With r2SCAN+rVV10, we obtain for Pca2₁ Hf0.5Zr0.5O2 with 3.12% Sr on cation sites, compensated by vacancies on 1.56% of O sites ((001) film, in-plane biaxial strain -3%, a single quasi-random Zr16Hf15SrO63 configuration) (remark: not checked against measurements) a unit-cell parameter a of 5.104 Å, a lattice parameter b of 4.895 Å and a unit-cell parameter c of 5.194 Å.
Calculations on gaseous CoCl2(SMe2) with PBE0-D3(BJ) yield a permanent dipole moment of 5.93 D, a highest occupied molecular orbital eigenvalue, ε_HOMO of -7.47 eV, a calculated ε_LUMO − ε_HOMO of 4.72 eV, a ZPVE of 209.5 kJ/mol, a standard molar entropy at 298 K of 445 J/(mol K) and a calculated harmonic wavenumber of the strongest IR absorption band of 447 cm-1.
Calculations on Pca2₁ HfO2 with 6.25% La on cation sites, compensated by vacancies on 1.56% of O sites ((111) film, in-plane biaxial strain 0%, a single quasi-random Hf30La2O63 configuration) with r2SCAN+rVV10 yield a volume per cation of 33.81 Å3, an average polar anion displacement relative to the fluorite structure of 0.277 Å and a mean in-plane stress (tensile positive) of 0.2 GPa.
Calculations on the gas-phase ligand-exchange reaction TiBr4 + SiH3N(CH3)2 → Ti(N(CH3)2)Br3 + SiH3Br with r2SCAN-D4//ωB97X-D3(BJ) (remark: not checked against measurements) yield an activation enthalpy at 298 K relative to the separated reactants on the singlet surface of 46.9 kJ/mol.
With rev-vdW-DF2, we obtain for tantalum–CH3C(CH2)(CH3)N fragment on the Si-terminated TaSi2(10-12) surface a minimum bond length from adsorbed-species tantalum to surface silicon of 2.52 Å, a minimum Ta(ads)-Ta(surf) bond distance of 3.06 Å, a minimum bond length from adsorbed-species nitrogen to surface silicon of 1.75 Å, a minimum bond length from adsorbed-species nitrogen to surface tantalum of 2.31 Å, a maximum Ta-C bond length within the adsorbate of 2.76 Å and a length of the longest C-C bond within the adsorbed species of 1.55 Å.
With r²SCAN, we obtain for an O vacancy with added H near the interface of amorphous HfO2 on amorphous In3GaZn2O8 (0.5 Å into the amorphous In3GaZn2O8 from interface 2) (remark: one site in one model; the defect moves or rebonds away from this site; a lower structure may be missing; the passivant doesn't stay bonded at the defect; includes a wider rearrangement of the stack; not checked against measurements) a ΔE of the passivation reaction with H2 molecules as reference, E_F = midgap of a-In3GaZn2O8 (ΔE < 0 exothermic) of -1.05 eV.
Calculations on F atom elimination from CoF(OH) upon gas-phase electron capture to leave the Co(OH)⁻ anion with CCSD(T)//ωB97X-D3(BJ) (remark: not checked against measurements) yield a 0 K thermochemical threshold energy of 4.22 eV.
With PBE0-D3(BJ)//ωB97X-D3(BJ), we obtain for gaseous IrClBr3 (name: tribromochloroiridium) (remark: a ground state's spin is unsure) an electronic energy of the quartet relative to the doublet of -0.05 eV.
With GGA-PBEsol, we obtain for the polar Pca2₁ phase of Hf0.5Zr0.5O2 with 6.25 cat.% Ge ((001)-oriented film, ε = 0% (biaxial), one Hf15Zr15Ge2O64 special quasirandom structure, monodomain, x1 along the long cell axis, x3 along P referenced to fluorite) (remark: not checked against measurements) a stiffness matrix element C11 of 310 GPa, a stiffness matrix element C22 of 372 GPa, a stiffness matrix element C33 of 375 GPa, a stiffness matrix element C23 of 130 GPa, a stiffness matrix element C13 of 97 GPa and a stiffness matrix element C12 of 122 GPa.
With RPBE//r2SCAN+rVV10, we obtain for the reaction CH3* + H* → CH4(g) (recombinative desorption) at neighbouring atoms of two dimers in one row (Ge-CH3 and Ge-H) on otherwise adsorbate-free Si(001)-(2×1) (surface supercell of 2.36 nm²) (remark: r2SCAN+rVV10 missed its lab check on barriers; the reference surface relaxed to a lower form) a reaction barrier of 2.01 eV and a reverse activation energy from the adsorbed products of 1.89 eV.
With PBE0-D3(BJ)/SMD//B3LYP-D4, we obtain for the aqueous reaction HF + SiH4 → SiH3F + H2 (undissociated molecules at 1 mol/L in pure water, no explicit solvent) (remark: checked against only a few measurements; the continuum hydrates HF too weakly) a change in Gibbs energy on reaction at 25 °C of -78.3 kJ/mol.
With r²SCAN, we obtain for the N_i–H_i complex in 4H-silicon carbide (P63mc, #186) (4H polytype, charge 0, on the C site with 4 Si at 1.88 to 1.90 Å, atom: Si with 1 N at 1.69 Å and 3 C at 1.84 to 1.90 Å, 1.7 Å from the defect) a Si Bader charge q (ground state) of 2.83 e and a Bader charge difference Δq of Si (defective minus pristine crystal) of 0.10 e.
Calculations on the reaction MoCl5 → MoCl4* + Cl* at a full inhibitor layer of aniline (bound by aniline → C6H6N* + ½ H2; 2.0 per nm²), less one molecule per cell, on clean (0001) facet of Co (surface cell area 1.47 nm², p = 10 Pa) with transition-state theory on r2SCAN+rVV10 (remark: not checked against measurements; an unconfirmed saddle; with estimated vibrations) yield an Arrhenius activation energy for reaction from the adsorbed state (400 °C) of 0.36 eV, a log10 of the first-order pre-exponential factor for reaction of the adsorbed species in s⁻¹ at 400 °C of 13.2, a base-10 logarithm of the unimolecular rate constant from the adsorbed state in s⁻¹ at 400 °C of 10.5, a log k_b (base 10, backward reaction, s⁻¹) at 400 °C of 9.7 and a log10 of the site-normalised forward rate (s⁻¹) at 400 °C, reverse step neglected of 4.1.
With r²SCAN, we obtain for a Zn atom (bonded to 4 O; to 5 O without the defect; 3.01 Å from the defect) at interstitial H (charge -1; as H on metal; nearest metals Zn at 1.7 Å, Zn at 1.7 Å, In at 2.6 Å, Zn at 2.8 Å and Zn at 3.0 Å) in amorphous indium-zinc oxide (1:3 In:Zn) (remark: such values missed their lab check; a learned potential made the glass; usually not the lowest form at this charge; includes a lasting rearrangement of the glass) a ⁶⁷Zn C_Q of 30.5 MHz and a quadrupole asymmetry parameter η of 0.17.
Calculations on a Ga atom (bonded to 5 O at 1.84 to 2.11 Å) in amorphous multicomponent oxide with In, Ga and Zn cations in a mole ratio of 1:3:2 (defect-free, melt-quenched sample 2) with HSE06 on r2SCAN geometries (remark: such values missed their lab check; a learned potential made the glass; the sign means little, as η is near 1) yield a nuclear quadrupole coupling constant C_Q of ⁷¹Ga of 18.5 MHz.
With optB88-vdW//rev-vdW-DF2, we obtain for the reaction CHC* → CH* + C* on Al/Sc-terminated Al3Sc(111) precovered with 13.8 N per nm² (1.16 nm² cell) (remark: the same calculation in rev-vdW-DF2 missed its lab check on clean surfaces' barriers; the layer has a lower arrangement that the search missed; the barrier may be too high, as the path starts above the reactants' lowest state; the surface itself rearranges; counts from the reactant's rearranged layer; the top may be too high, as its layer is in a higher form than the reactant's; the layer is metastable) a change in apparent activation energy relative to the clean surface, both measured from the gas phase of 2.01 eV.